DFT results

crystal; symmetry; method; heat of formation [eV atom⁻¹]
GaZn4Ba2Si3; P-4m2, no. 115; DFT-r2SCAN; -0.34
C12H4Cl8CrN2; C2/c, no. 15; r2SCAN+rVV10; -0.15
Mo4PaO12; I4/mmm, no. 139; r2SCAN+U; -2.29
Pt2Zr2Mg3; R-3m, no. 166; DFT-r2SCAN; -0.73
Np2MgK3O9; P-3m1, no. 164; DFT-r2SCAN; -2.67
Au4AgPtPd2; P4/mmm, no. 123; DFT-r2SCAN; -0.07
Ca3Pt2Bi3; Cmcm; r2SCAN+rVV10; -0.84
MnAc6Ge2S14; P3, no. 143; r2SCAN+rVV10; -1.95
YTiGe; I4/mmm; DFT-r2SCAN; -0.81
InCuRbCl6; C2, no. 5; r2SCAN+rVV10; -1.43
LaPdCuGe2; I-4m2; DFT-r2SCAN; -0.74
AcNa9Si4S12; C2, no. 5; DFT-r2SCAN; -1.35
W5Ti2; R-3m, no. 166; DFT-r2SCAN; -0.06
C20H40N4P2; P-1, no. 2; r2SCAN+rVV10; -0.12
MnAsS; P21/c, no. 14; DFT-r2SCAN; -0.52
RhSe; R3m, no. 160; DFT-r2SCAN; -0.37
Ni2DySi2; I4/mmm, no. 139; DFT-r2SCAN; -0.89
SnRb2Br2Cl2; I4/mmm, no. 139; r2SCAN+rVV10; -1.65
Ti4Nb3; P21/m; DFT-r2SCAN; 0.05
GaTi6Ge; P-6m2, no. 187; DFT-r2SCAN; -0.40
Bi2SbTe; R-3m, no. 166; r2SCAN+rVV10; -0.04
UAcCa2S6; R3, no. 146; r2SCAN+rVV10; -2.10
CaMg5Ni2; Immm; DFT-r2SCAN; -0.04
Zn12Ni5Ba2; R-3m, no. 166; DFT-r2SCAN; -0.17